First-principles data

* the aqueous cleavage of the Ge-N bond of GeF3-NH2 (a cluster model of the oxidised surface of a nitride of Ge) by HF with H3O⁺, 3 further explicit waters, etchant at 1 mol/L, its parts already together, associative path: ωB97M-V/C-PCM//B3LYP-D4 (remark: this method missed its lab check) complexation free energy at 25 °C (reactant complex minus separated reactants) 34.2 kJ/mol, G(TS1) − G(separated reactants) for Ge–F bond formation with H transfer at 25 °C 32.4 kJ/mol, free energy of intermediate 1 (adduct) at 25 °C with respect to the separated reactants 5.9 kJ/mol, free energy of intermediate 2 (an adduct) with respect to the isolated reactants at 25 °C -48.0 kJ/mol, relative Gibbs energy of TS3 at 25 °C (Ge-O bond formation and H transfer, separated reactants = 0) -47.0 kJ/mol, G_rel of the 3rd intermediate (adduct, T = 25 °C, zero at isolated reactants) -88.9 kJ/mol
* In-Ga-Zn oxide (amorphous, 1:4:1 metal atomic ratio), O atom (bonded to 2 Ga and 1 Zn; 2.55 Å from the defect) at interstitial H (charge -1; as H on metal; nearest metals Zn at 1.7 Å, In at 1.8 Å, Ga at 2.8 Å, Ga at 2.9 Å and Ga at 3.4 Å): r²SCAN (remark: such values missed their lab check; a learned potential made the glass; usually not the lowest form at this charge) nuclear quadrupole coupling constant C_Q of ¹⁷O 4.32 MHz, quadrupolar asymmetry 0.76
* monoclinic ZrO2 [P2_1/c], N–Ge complex (N_O–Ge_Zr), charge 0, spin 1/2, on the O site with 3 Zr at a mean 2.09 Å, about C1 symmetry, nucleus: Zr with 6 O at 2.05 to 2.31 Å and 1 N at 2.25 Å, 2.25 Å from the atom with the most spin: HSE06 (remark: this charge is never the stable one; the isotropic part is numerically unsure by about 3 MHz; the isotropic part lacks core polarization) zirconium-91 principal hyperfine coupling (smallest in magnitude) 13.0 MHz, zirconium-91 principal hyperfine coupling (intermediate in magnitude) 13.7 MHz, largest-magnitude principal value of the ⁹¹Zr hyperfine tensor 15.6 MHz
* Ta(110) with 3.3×10¹⁴ Cl/cm² on its terrace, etch step *TaOCl2 + *Cl → TaOCl3(g) (the Ta is an adatom, and takes Cl from the terrace), 1.23 nm² slab cell: transition-state theory on r²SCAN+rVV10 (remark: not checked against measurements; the products lie above the transition state) log10 of the rate constant for crossing the barrier (in s⁻¹) at 25 °C -2.8, log10 of the rate constant for crossing the barrier (in s⁻¹) at 250 °C 3.8, log10 of the rate constant for crossing the barrier (in s⁻¹) at 600 °C 7.3
* α-quartz SiO2 [P3_221], Sn–P complex (Sn_Si–P_Si), charge 0, spin 1/2, about C1 symmetry, nucleus: Si with 4 O at 1.59 to 1.63 Å, 3.34 Å from the atom with the most spin: r²SCAN on HSE06 geometries ∫(ρ↑ − ρ↓) dV over the atom's Voronoi cell 0.004 electrons
* Si in place of Ta in the a-Ta2O5 stack between TiN(001) electrodes, with an added 5.2 O/nm², 2.7 Å from the outermost atomic plane of the electrode at interface 1, coordinated by 1 N and 6 O, 8.6×10¹³ cm⁻²: r²SCAN (remark: one site in one model; not checked against measurements) formation energy at the electrode's Fermi level (against Si and bcc Ta) 1.84 eV
* zinc-blende GaAs [F-43m], interstitial Mo, net spin 2 μB at charge +2 and 1 μB at charge +1: HISS + one-dimensional multiphonon theory with HSE06 coupling (remark: from an extrapolated curve; such values missed their lab check badly, and real capture can be far faster) hole capture cross-section σp at 300 K via direct multiphonon emission, defect charge q = +1 before capture 3.4e-18 cm²
* gas-phase SnCl2···SiH2Cl2 adduct formed prior to ligand exchange to SnHCl and SiHCl3, multiplicity = 1: ωB97X-D3(BJ) Si–Cl separation for the bond created by the reaction 3.35 Å, Mayer bond order (MBO) of the Si–Cl bond created during the reaction 0.06
* gas-phase dissociative ionization e⁻ + BMe2(StBu) → BMe(StBu)⁺ + CH3 + 2 e⁻: CCSD(T)//ωB97X-D3(BJ) (remark: not checked against measurements) thermochemical threshold Eth(0 K) 10.20 eV
* Ti2AlN [P6_3/mmc], Re diffusion by exchange with a vacancy, on the Al sublattice, in a pair with one Al vacancy: r²SCAN (remark: not checked against measurements) solute–vacancy binding energy (positive = attractive) 0.06 eV
* HCl* → Cl* + H* on Cl-precovered Ir(111) (7.8 Cl atoms/nm²), slab cell with a surface area of 1.03 nm²: rev-vdW-DF2 (remark: this method missed its lab check on clean surfaces' barriers; the search may have missed a lower arrangement of the layer; it binds differently on the clean surface) transition-state destabilisation relative to the clean surface, both energies referenced to the gas (positive = less stable) 0.68 eV
* AlN(10-10) surface with one OH bonded to each topmost Al atom and one H to each topmost N atom, reaction O-H* + TiCl4 → O-TiCl3* + HCl (first ligand exchange), A_cell = 0.93 nm²: transition-state theory on rev-vdW-DF2//r²SCAN+rVV10 (remark: r2SCAN+rVV10 missed its lab check on barriers; a higher saddle may lie on the way; other bonds change too) log10(r/s⁻¹) per free site from the gas at 1 Torr and 400 °C 4.1, log10 of the first-order rate constant in s⁻¹ for barrier crossing from the adsorbed state at 100 °C 1.3, log10 of the first-order rate constant in s⁻¹ for barrier crossing from the adsorbed state at 200 °C 3.7, log10 of the first-order rate constant in s⁻¹ for barrier crossing from the adsorbed state at 300 °C 5.2, log10 of the first-order rate constant in s⁻¹ for barrier crossing from the adsorbed state at 400 °C 6.3
* interstitial O at the Σ3 (111)[1-10] symmetric tilt grain boundary in IrAl with the CsCl structure, A = 0.62 nm² per solute: PBEsol (remark: not checked against measurements; the fracture surfaces are metastable) Rice-Wang ΔW_sep per solute, no solute migration to a better surface site after cleavage (< 0 embrittling) -0.84 eV
* homogeneous gas reaction in which HfH3F and SiH4 swap ligands to yield HfH4 and SiH3F: ωB97X-D3(BJ) interatomic distance R(Hf-H) of the newly created bond in the first product 1.85 Å, Mayer bond order of the first product's new hafnium–hydrogen bond 0.96, Hf Hirshfeld charge (first product) 0.76 e, Si-F bond length in the second product (bond formed by the reaction) 1.61 Å, Mayer bond order of the new Si-F bond in the second product 1.06, Hirshfeld atomic charge of Si in the second reaction product 0.43 e
* diamond (C), substitutional Ga impurity (Ga_C), charge +1, spin 1, about C3v symmetry, nucleus: Ga with 4 C at 1.76 to 1.82 Å, part of the defect, 1.82 Å from the atom with the most spin: PBEsol on HSE06 geometries (remark: probably depends on the cell's size) nuclear quadrupole coupling constant (NQCC) of gallium-69 -57.5 MHz, ∫(ρ↑ − ρ↓) dV over the atom's Voronoi cell 0.113 electrons
* amorphous In-Ga-Zn oxide (In:Ga:Zn = 2:3:1), Ga atom (with a share of the trapped electrons; neighbours O at 1.88, 1.88 and 2.07 Å; nearest metal In at 2.72 Å; 1.45 Å from the defect) at an O vacancy (charge 0; the missing O was bonded to 2 In and 1 Ga; nearest metals Ga at 1.5 Å, In at 2.4 Å, In at 2.5 Å, Zn at 2.9 Å and Ga at 2.9 Å): r²SCAN (remark: not checked against measurements; a learned potential made the glass; with the core hole its sign may differ) initial-state Ga 1s binding energy relative to the average for gallium in the defect-free film -0.01 eV, initial-state ΔBE(Ga 1s) vs. the same atom without the defect 0.09 eV
* am-Ga2O3, Ga atom (with a share of the trapped electrons; neighbours O at 1.88, 1.91 and 1.94 Å; nearest metal Ga at 2.50 Å; 1.63 Å from the defect) at an O vacancy (charge 0; the missing O was bonded to 3 Ga; nearest metals Ga at 1.5 Å, Ga at 1.6 Å, Ga at 2.1 Å, Ga at 3.2 Å and Ga at 3.4 Å): HSE06 on r²SCAN geometries (remark: such values missed their lab check; a learned potential made the glass) ⁷¹Ga quadrupole coupling C_Q (eQV_zz/h) -14.4 MHz, quadrupolar asymmetry 0.68
* Si–O bond cleavage in Si(OH)F2-OSi(OH)3 (SiO2 cluster model) by HF with HCl in aqueous solution, with 3 extra water molecules treated explicitly, 1 mol L⁻¹ preassembled etchant, via an associative pathway: ωB97M-V/SMD//B3LYP-D4 (remark: this method missed its lab check) relative free energy of the product complex (PC) at 25 °C, with the sum of the isolated reactants set to zero 14.6 kJ/mol
* interstitially incorporated Ta in amorphous Ta39Al14N47, seeded in the largest open-volume sites and relaxed, site-averaged: r²SCAN (remark: a learned potential made the glass) QTAIM charge of Ta at the equilibrium position 1.55 e, volume enclosed by the zero-flux surfaces around Ta at its equilibrium site 13.7 Å3, atomic magnetic moment of Ta at a local energy minimum 0 μB, distance from Ta to its nearest neighbor at rest 2.06 Å
* Cu [Fm-3m], Ge_Cu + O_i defect complex, 108-atom host supercell, defects separated by 1.87 Å, no host atom adjacent to both, 5 copper atoms next to the oxygen: r²SCAN minimum O-Cu distance 2.01 Å
* ordered Hf0.5Zr0.5O2 [Pc], Y–Ta complex (Y_Zr–Ta_Hf), polar orthorhombic phase, Hf and Zr in alternate (001) planes, charge -1, spin 1/2, about C1 symmetry, nucleus: Y with 7 O at 2.19 to 2.37 Å, part of the defect, 3.71 Å from the atom with the most spin: r²SCAN on HSE06 geometries (remark: hardly checked against measurements for such a metal; the isotropic part lacks core polarization) ⁸⁹Y isotropic hyperfine coupling constant 0.01 MHz, A_dip(⁸⁹Y) (A∥ = A_iso + 2A_dip) -0.09 MHz
* monoclinic (P21/c) HfO2 with Se on 6.25% of the anion sites, stress-free, Hf32O60Se4 cell: r²SCAN ⟨ε^S⟩, static relative permittivity 20.7, smallest principal value of εr^S (static) 17.5, middle eigenvalue of the static dielectric tensor at fixed strain 21.3, highest principal component of the static clamped-strain permittivity 23.3
* a single Ga adatom on bare InAs(110): transition-state theory on rev-vdW-DF2 with r²SCAN+rVV10's prefactor (remark: the same calculation in r2SCAN+rVV10 missed its lab check on barriers) jump rate per path in the next-easiest direction after the easiest at 25 °C 14000 s⁻¹, jump rate per path in the next-easiest direction after the easiest at 100 °C 600000 s⁻¹, jump rate per path in the next-easiest direction after the easiest at 250 °C 4.3e+07 s⁻¹, jump rate per path in the next-easiest direction after the easiest at 400 °C 4.6e+08 s⁻¹
* Ag(111) (clean), band of the symmetric C-H stretch of CH3 bonded to N (2 modes per cell) at the reacting site after the step SiMe3(NMe2) → SiMe3* + NMe2*, 1.2 nm² per periodic cell: PBEsol (remark: not checked against measurements; the product may have lower forms) IR intensity per cell with the field normal to the surface 17 km/mol